First-principles data

Q: What does r²SCAN+U give for monoclinic TlCeBr4 [#15]?
A: The splitting between the top valence band and the next same-spin band is 0.00 eV and the energy offset to the valence-band maximum of the other spin channel is 0.72 eV.

Q: What does r²SCAN give for NbReSi [Ima2]?
A: The Bader volume averaged over Nb sites is 13.1 Å3, the Bader volume averaged over Re sites is 18.1 Å3 and the Bader volume averaged over Si sites is 13.7 Å3.